(001)-oriented ferroelectric BaTiO3 film (P4mm) sandwiched between short-circuited VN(001) electrodes, 16-cation-plane film ending in TiO2 below and BaO above, B1 VN in-plane strained to match the film, abrupt monodomain model
functional: LDA on r2SCAN+rVV10 geometries
remark: not checked against measurements
energy difference between the two polarisation directions (upward minus downward): 0.21 J/m2

short-circuited capacitor of tetragonal P4mm PbTiO3(001) with Ni-terminated NiAl(001) electrodes, 16 cation layers, TiO2 below, PbO above, CsCl-type NiAl lattice-matched to the film, abrupt interfaces, monodomain
functional: LDA on r2SCAN+rVV10 geometries
remark: not checked against measurements
energy difference between the two polarisation directions (upward minus downward): 0.02 J/m2